Simulation summary

Calculations on O at the (221)[1-10] Σ9 STGB of fcc Ir (boundary loaded with 1.13 solute atoms per nm²) with DFT-r2SCAN (remark: this method missed its lab check) yield a segregation energy from its most stable site in bulk Ir (negative if bound) (most stable site) of -0.85 eV.